Crystal & Symmetry & Case & Functional & Volume [Å³ per atom] \\
\hline
Mg2Al2S2Se3 & P-3m1 & -4.5% uniaxial strain along [1-100] & r2SCAN+D3(BJ) & 21 \\